First-principles data

[r2SCAN meta-GGA] Ba6GaSb2 (space group P31m), O_{i}×, 27-atom cell: max. displacement of host atoms = 0.557 Å
[r2SCAN meta-GGA] Al3Ge2NiSr3 (space group P31m), Al_{i}×, 27-atom cell: max. displacement of host atoms = 0.779 Å